DFT results

GGA-PBEsol predicts that the (110) surface of Au3Sn2Sb2 (C2/m) (8.1 Å thick) has a mean distance to the nearest neighbour of 2.725 Å, a distance between the film's outermost nuclei of 6.315 Å and a shortest distance between two atoms of 2.667 Å.

GGA-PBEsol gives a slab cut parallel to the (010) plane of TaW2Mo (approximately 11 Å thick, indexed in the ordered unit cell, with Ti on the outermost Mo sites) a mean distance to the nearest neighbour of 2.700 Å, a height between the outermost atoms of 8.996 Å and a distance from a replaced site to the nearest atom of the rest of the film of 2.709 Å.

r²SCAN gives the (010) surface of Y4AlSe2 (Cmcm) (13.2 Å thick) a mean distance to the nearest neighbour of 2.813 Å, a distance between the film's outermost nuclei of 11.98 Å and a shortest distance between two atoms of 2.730 Å.

r²SCAN predicts that the (100) surface of AgAl3 (Pmmn) (4.4 Å thick) has a mean distance to the nearest neighbour of 2.742 Å, a distance between the film's outermost nuclei of 2.886 Å and a shortest distance between two atoms of 2.710 Å.

r²SCAN predicts that the (100) surface of PdCu3 (I4/mmm) (3.7 Å thick) has a mean distance to the nearest neighbour of 2.492 Å, a distance between the film's outermost nuclei of 2.005 Å and a shortest distance between two atoms of 2.476 Å.

GGA-PBEsol predicts that the (010) surface of CrAl (Pnma) (8.3 Å film) (remark: doubtful) has a mean distance to the nearest neighbour of 2.433 Å, a distance between the film's outermost nuclei of 6.773 Å and a shortest distance between two atoms of 2.324 Å.

HSE06 predicts that the (010) surface of Mg2ZnO3 (Ama2) (7.9 Å thick) has a mean distance to the nearest neighbour of 1.889 Å, a distance between the film's outermost nuclei of 5.890 Å and a shortest distance between two atoms of 1.784 Å.

GGA-PBEsol gives the (11-20) surface of MnFe3Ni (R3m) (6.1 Å thick) (remark: doubtful) a mean distance to the nearest neighbour of 2.378 Å, a distance between the film's outermost nuclei of 5.087 Å and a shortest distance between two atoms of 2.349 Å.